Calculated properties

bare amorphous InGaZnO<sub>4</sub> plus 12.0 HCl/nm², recoil ejection of Ga(OH2) from the surface, outward normal recoil of the entire Ga(OH<sub>2</sub>) group, E = 20.41 eV (4 Ga-O bonds to the substrate, Ga depth 6.90 Å from the topmost atom), 1.16 nm² lateral cell, 0 K, 1 trajectory, ejected fragment = kicked atoms + ligands carried along − any that split off | r²SCAN molecular dynamics (remark: may be off, as the trajectory didn't conserve energy well; a learned potential made the glass) | sphere-projected magnetic moment of the leaving fragment at 78.57 fs 0.00 μ_B | sphere-projected magnetic moment of the leaving fragment at 95.56 fs 0.00 μ_B | sphere-projected magnetic moment of the leaving fragment at 122.76 fs 0.00 μ_B | sphere-projected magnetic moment of the leaving fragment at 147.21 fs 0.00 μ_B | sphere-projected magnetic moment of the leaving fragment at 165.12 fs 0.00 μ_B | sphere-projected magnetic moment of the leaving fragment at 180.3 fs 0.00 μ_B
a single Ti adatom at a close-packed step of Ir(100) | transition-state theory on RPBE with r²SCAN+rVV10's prefactor (remark: the same calculation in r2SCAN+rVV10 missed its lab check on barriers) | hopping rate per path along the step edge, at its foot, at 25 °C 1.6 s⁻¹ | hopping rate per path along the step edge, at its foot, at 100 °C 530 s⁻¹ | hopping rate per path along the step edge, at its foot, at 250 °C 400000 s⁻¹ | hopping rate per path along the step edge, at its foot, at 400 °C 1.6e+07 s⁻¹
adsorbate-free Pt(111), surface Pt atom (bonded to 9 Pt, and to Co of the adsorbate; level with the adsorbate-free surface's top heavy atom; one of 2 alike) beside the adsorbed product of the step Co(C5H5)(CO)* → Co(C5H5)* + CO* (earlier: CoCp(CO)2 dissociates at its bond to CO), areal coverage of 0.94 per square nanometer | RPBE ΔSCF on r²SCAN+rVV10 geometries (remark: its lab check passed, but had no case like this; the program warned about the relaxation's electronic state; the product may have lower forms) | Pt 4f7/2 core-level binding energy (CLBE, Fermi-level reference, aligned to one measured peak) 71.07 eV | platinum 4f7/2 core-electron binding energy shift (ΔCEBE) from the same level in the substrate 0.00 eV
monoclinic boron carbide [Cm], Te<sub>C</sub> defect, substitutional 2a site bonded to 6 B, mean bond length at the site 1.74 Å, atoms exchanged with the pure elemental phases | rev-vdW-DF2 with HSE06 band edges (remark: not converged with the cell's size; an unsure finite-size correction; not checked against measurements) | defect formation enthalpy with the Fermi energy at midgap 8.41 eV | most stable charge state with the Fermi level at midgap 2 e
a-InGaZnO (In:Ga:Zn = 2:1:3), Ga atom (neighbours O at 1.82, 1.83, 1.87 and 1.88 Å; nearest metal Zn at 3.15 Å), quenched structure 7, no defects | r²SCAN (remark: not checked against measurements; a learned potential made the glass) | initial-state Ga 1s binding energy relative to the average for gallium in the defect-free film -0.10 eV
Pt(acac)2 + NH<sub>2</sub> → Pt(CH<sub>3</sub>C(O)CHC(CH<sub>2</sub>)O)(acac) + NH<sub>3</sub> in the gas phase, acac: acetylacetonate | r²SCAN-D4//ωB97X-D3(BJ) (remark: the same calculation in ωB97M-V missed its lab check on transition metals' reaction enthalpies) | enthalpy change of the reaction at 298 K -61.5 kJ mol⁻¹
amorphous Ga-Zn oxide (Ga:Zn = 2:1), Ga atom (bonded to 4 O at 1.80 to 1.89 Å) (the higher in coupling of 2 such), defect-free, quenched sample 3 | LAK on r²SCAN geometries (remark: such values missed their lab check; a learned potential made the glass) | ⁷¹Ga quadrupole coupling constant (C_Q) -15.8 MHz
N<sub>2</sub>O(ads) → NO(ads) + N(ads) on Ru(0001) at a CH<sub>2</sub>CHCH<sub>2</sub> precoverage of 2.9 nm⁻², supercell area of 1.02 nm² | RPBE//rev-vdW-DF2 (remark: not checked against measurements) | ΔE of reaction with adsorbates at infinite separation -1.94 eV
indium gallium oxide (amorphous, 1 In per 2 Ga), O atom (neighbours Ga at 1.85 Å (which has 4 O), Ga at 1.89 Å (4 O), Ga at 1.99 Å (4 O); 2.43 Å from the defect) at an O vacancy holding one H (charge 0; as H on metal; the missing O was bonded to 3 Ga; nearest metals Ga at 1.6 Å, Ga at 1.9 Å, Ga at 2.3 Å, In at 3.3 Å and In at 3.7 Å) | LAK on r²SCAN geometries (remark: a learned potential made the glass; it may ionize in a larger cell; this form is never the stable one in HSE06) | spin-up minus spin-down s-electron count in the atomic PAW sphere 0.009 electrons | on-site p spin magnetisation within the PAW radius 0.039 electrons
hydroxylated (001) surface of anatase TiO<sub>2</sub> with 4.7 terminal OH groups per nm², C atom (bonded to 3 H and C) of intact adsorbed butanal, areal coverage of 0.78 per square nanometer | PBEsol ΔSCF on r²SCAN+rVV10 geometries (remark: the real surface's full reconstruction is left out; at best metastable, as a reacted form is lower; a bond of the surface opens) | C 1s core ionization energy (relative to the vacuum level of the surface with no adsorbate, calibrated using one experimental peak) 290.46 eV
H-terminated Si(111) (apart from the reaction site), band of the twist of SiH2 bonded to two Si (mixed with the rock of SiH3 bonded to Si; one mode per cell) at the reacting site after the step Si2H6(g) → Si2H5* + H* (at two neighbouring top atoms (bare Si and bare Si)), 1.2 nm² surface cell | r²SCAN+rVV10 (remark: the product may have lower forms) | fraction of the band's vibrational character from the assigned motion 71 %
a-InGaZnO (In:Ga:Zn = 1:1:4), O atom (bonded to 1 In, 1 Ga and 1 Zn; 3.84 Å from the defect) at an O vacancy with one H 2.1 Å away (charge -1; as H on metal; the missing O was bonded to 1 Ga and 2 Zn; the metals nearest to the vacant site are Ga at 1.5 Å, Zn at 1.6 Å, Zn at 1.9 Å, Ga at 3.3 Å and Zn at 3.4 Å) | HSE06 on r²SCAN geometries (remark: such values missed their lab check; a learned potential made the glass; it may ionize in a larger cell; metals trap two of the electrons, and in HSE06 such forms are almost never as stable as charge +1) | ¹⁷O C_Q 5.45 MHz
cubic gallium phosphide, Te<sub>P</sub>–V<sub>P</sub> center, charge 0, atom: Te with 4 Ga at 2.63 to 2.99 Å, part of the defect | r²SCAN ΔSCF (remark: such values missed their lab check, which had only other elements; one k-point can split like atoms by about 0.3 eV) | Te 3d core-level binding energy shift relative to substitutional Te on the P site in charge state +1 -0.50 eV | Te 3d initial-state CLS vs. Te_P (q = +1) -0.43 eV | final-state screening term in ΔE<sub>B</sub>(Te 3d) relative to Te_P(q = +1) -0.07 eV
trigonal divanadium nitride [P-31m], Re<sub>i</sub> migration | optB86b-vdW on r²SCAN geometries (remark: not checked against measurements) | migration energy in the (001) plane 1.61 eV | E<sub>m</sub> (3D), upper bound 2.26 eV | solution energy at the highest saddle point, relative to bulk Re 7.50 eV
V_O with NH added, near the amorphous SiO<sub>2</sub>/amorphous InGaZnO<sub>4</sub> interface, 0.7 Å into the a-InGaZnO<sub>4</sub> from interface 2 | HSE (remark: one site in one model; a metastable level; the glass itself may hold the carrier; the passivant doesn't stay bonded at the defect; this method missed its lab check) | (+2/+1) charge transition level above the a-InGaZnO<sub>4</sub> VBM 1.84 eV
CoSi2 [Fm-3m], Sb migration by the vacancy mechanism, on Si's site, paired with a vacancy of Si | r²SCAN (remark: not checked against measurements) | impurity–vacancy binding energy (positive if attractive) 0.36 eV
adsorbate-free Mo(110), band of the symmetric stretch of H bonded to Mo and Si (mixed with the antisymmetric stretch of H bonded to Mo and Si; 2 modes per cell) at the reacting site before the step SiH3* → SiH2* + H* (earlier: SiH4 dissociates at its bond to H), 1.1 nm² surface cell | r²SCAN+rVV10 (remark: such values missed their lab check in r2SCAN+rVV10) | min. harmonic freq. in the band 1509 cm^-1 | ν̃_harm of the band's highest-wavenumber component 1515 cm^-1
cubic zinc telluride [F-43m], Pt<sub>Zn</sub> defect | DD-RSH-CAM | nearest-neighbour distance d<sub>NN</sub> of Pt (neighbour: Te), charge -2 2.56 Å | Pt displacement from the ideal lattice site, charge state -2 0.03 Å
oxygen vacancy (V_O) close to the interface between amorphous HfO<sub>2</sub> and amorphous Al<sub>2</sub>O<sub>3</sub>, a-HfO<sub>2</sub> side, 0.9 Å from interface 1, local coordination 1 Al + 2 Hf | HISS (remark: one site in one model; a metastable level in HSE06; the defect moves or rebonds away from this site; a nearby site is lower; a lower state of another sort isn't counted; not converged with the cell's size; a lower structure may be missing; the same calculation in HSE06 missed its lab check) | (+2/+1) charge transition level above the a-HfO<sub>2</sub> VBM 5.64 eV
amorphous SiO2 with 4.1 F per nm², ligand transfer F* + AlCl3 → Cl* + AlFCl2, which hands Cl to a top Si atom (originally bonded to 3 O and 1 F), 1.45 nm² cell | ωB97M-V//r²SCAN+rVV10 (remark: r2SCAN+rVV10 missed its lab check on barriers; a higher saddle may lie on the way; one patch of a glass that a learned potential made; the surface is metastable, as it has a lower form) | activation barrier relative to the adsorbed state 1.10 eV | TS energy relative to separated reactants 0.20 eV | E<sub>a</sub>,rev (from the adsorbed products) 0.85 eV | largest cumulative energy rise from any state to a later one on the reaction and desorption pathway 1.22 eV
wurtzite AlN [P63mc], B on Al's site next to Ga on Al's site, charge +1, spin 1/2, about C1 symmetry, nucleus: Al with 4 N at 1.86 to 1.88 Å, 1.88 Å from the atom with the most spin, the lower in isotropic coupling's size of 2 such | HSE | integrated spin magnetization in the atom's Voronoi volume 0.000 electrons | site-projected net spin of s character (PAW sphere) -0.003 electrons | spin-up minus spin-down p occupation in the atom's PAW sphere -0.005 electrons | atomic d spin population ρ<sub>d</sub> (PAW sphere) 0.005 electrons
In-As bond oxidation in an aqueous medium with HO<sub>2</sub>⁻ as the oxidant (InAs represented by an In(OH)<sub>2</sub>(H<sub>2</sub>O)-AsH<sub>2</sub> cluster), 3 further explicit waters, etchant at 1 mol/L, a second alternative to the lowest path found, multistep oxidation | LC-ωPBE-D3(BJ)/SMD//B3LYP-D4 (remark: this method missed its lab check; the metal has fewer neighbors than in many solids, so may react far more easily than its film; the metal may hold too few waters; ωB97M-V's barriers on metals are below measured ones) | overall free-energy barrier ΔG‡ (25 °C, largest climb from the reactants or any earlier minimum) 152.3 kJ mol⁻¹
monoclinic Al7 B1 N8 [Cm], Pt<sub>Al</sub> defect, ordered-alloy cell, site 4b, N coordination number 4, mean interatomic distance to these N atoms 1.90 Å | HSE (remark: spin-orbit coupling matters here, and is left out; less sure for a partly filled d or f shell; a charge may not be stable; the host's gap may be too narrow) | (-/2-) charge transition level above the VBM 3.32 eV | (-/2-) charge transition level below the CBM 1.73 eV | (2-/3-) charge transition level above the VBM 3.45 eV | (2-/3-) charge transition level below the CBM 1.60 eV
antipolar orthorhombic (Pbca) ZrO2 with Sr on 6.25% of the cation sites and Nb on 12.5% of the cation sites, stress-free, one quasi-random Zr26Nb4Sr2O64 cell | r²SCAN (remark: not checked against measurements) | shortest lattice parameter of the pseudocubic cell 5.058 Å | intermediate edge length of the pseudocubic cell 5.116 Å | long-axis lattice parameter of the pseudocubic cell 5.282 Å
CuCl(110) surface, ligand transfer Cl* + Hdmae → dmae* + HCl (dmae = 2-dimethylaminoethoxide), which hands dmae to a top Cu atom (originally bonded to 3 Cl), 1.60 nm² supercell | HSE06-D3(BJ)//r²SCAN+rVV10 (remark: not checked against measurements; the whole slab distorted, so it may not be the real surface) | final-state energy before desorption, relative to the separated reactants 1.08 eV | reaction energy ΔE = E(separated products) − E(separated reactants), lowest-energy surface structure found 0.52 eV
C_Si substitutional defect near the SiO<sub>2</sub>-on-4H-SiC polar-face interfaces (model 3), 4.7 Å into the amorphous SiO2 from interface 1, the Si face, (0001), of 4H-SiC against SiO2, at a site bonded to 4 O, Fermi level at the VBM of 4H-SiC, against graphite and Si | HISS (remark: one site in one model; not checked against measurements) | ΔE<sub>f</sub>, charge state 0 8.16 eV
beta-gallium oxide, Al<sub>Ga</sub>–Be<sub>Ga</sub> center, charge 0, spin 1/2, on the Ga site with 4 O at a mean 1.84 Å and the Ga site with 6 O at a mean 2.00 Å, about C1 symmetry, nucleus: Ga with 6 O at 1.94 to 2.09 Å, 4.2 Å from the atom with the most spin | HSE (remark: the isotropic part lacks core polarization) | principal value of A(⁶⁹Ga) closest to zero -2.73 MHz | ⁶⁹Ga principal hyperfine coupling constant (second largest in magnitude) -3.32 MHz | ⁶⁹Ga principal hyperfine coupling constant (largest in magnitude) -3.50 MHz
Si2N2O [Cmc21], Zn migration by the interstitial mechanism, path: the lowest for long-range travel along one line, charge +2 | r²SCAN (remark: not checked against measurements) | lowest principal component of the activation elastic dipole tensor, transition state minus the orientation average of the ground state (positive if the crystal expands) 4.4 eV | intermediate principal component of the activation elastic dipole, saddle point minus orientation-averaged ground state (positive if it expands the crystal) 8.8 eV | max. principal value of the migration dipole tensor, transition state minus orientational average of the ground state (> 0 for expansion) 15.7 eV
Pca2₁ HfO<sub>2</sub> with 12.5% Al on cation sites, compensated by vacancies on 3.12% of O sites, in-plane cell vectors of the polar phase's (111) plane scaled by -2% biaxial strain, own orientation of lowest energy, one special quasi-random Hf<sub>28</sub>Al<sub>4</sub>O<sub>62</sub> cell | HSE06 on r²SCAN+rVV10 geometries (remark: not checked against measurements; a more distorted form of the stress-free polar phase is lower) | relative energy with respect to the ferroelectric Pca2_1 film 0.0 meV per formula unit
hexagonal La2O3 [P-3m1], interstitial Co, in the growth that favours it most, with chemical potentials relative to the elements of 0 eV for Co | r²SCAN with HSE06 band edges (remark: a lower state may be missing; not checked against measurements) | formation energy at the VBM for charge state -3 17.56 eV | defect formation enthalpy with the Fermi energy at midgap 2.49 eV
gallium zinc oxide (amorphous, 1 Ga per 1 Zn), Zn atom (bonded to 4 O; 3.78 Å from the defect) at an O vacancy with one H 4.0 Å away (charge -1; as H on metal; the missing O was bonded to 2 Ga and 2 Zn; the metals nearest to the vacant site are Ga at 1.3 Å, Zn at 1.8 Å, Zn at 2.1 Å, Zn at 3.2 Å and Zn at 3.4 Å) | LAK on r²SCAN geometries (remark: such values missed their lab check; a learned potential made the glass; metals trap two of the electrons) | electric quadrupole interaction constant C_Q(⁶⁷Zn) 17.2 MHz
Ge(100)-(2×1) with one OH and one H per dimer, all OH on the same side of the dimer row, reaction O-H* + SiH(NMe2)3 → O-SiH(NMe2)2* + HNMe2 (first ligand exchange), 1.28 nm² supercell | ωB97M-V//r²SCAN+rVV10 with a CCSD(T) cluster correction (remark: r2SCAN+rVV10 missed its lab check on barriers) | activation barrier relative to the adsorbed state 0.67 eV | transition state energy with respect to the isolated reactants -0.20 eV | activation energy of the reverse reaction starting from the adsorbed products 1.04 eV | max(E<sub>j</sub> − E<sub>i</sub>) over all states i and later states j of the reaction path, including the desorbed state 0.67 eV